DFT results

## CsTlF3 (Fm-3m)
PBEsol results
electron effective mass m*: 0.57 m₀

## Pt7NiGe4Si4 (Pm), (001) plane strained biaxially by +1%
PBE results
unit-cell parameter a: 5.740 Å
lattice parameter b: 3.677 Å
c: 12.07 Å
mass per unit volume: 11.91 g/cm^3
average nearest-neighbor distance ⟨d_NN⟩: 2.444 Å
minimum distance from Ge to its nearest neighbors: 2.500 Å